{"compound": "RhRb3H6", "space_group": "Fm-3m, No. 225", "system": "uniaxial ε_[110] = -2.4%, ε⊥ = 0", "method": "DFT-r2SCAN", "remark": "without LO-TO splitting", "top optical phonon [cm-1]": 1961}